Crystal; Space group; Case; Theory; a [Å]; Lattice constant c [Å]; Crystal density [g/cc]; Mean nearest-neighbour (NN) spacing [Å]; d_min(C–first shell) [Å]; Longest C–neighbour distance in the first coordination sphere [Å]
VSi5C6; P-4m2, No. 115; +2.25% [001] uniaxial strain; PBEsol; 3.077; 13.52; 3.418; 1.900; 1.892; 1.949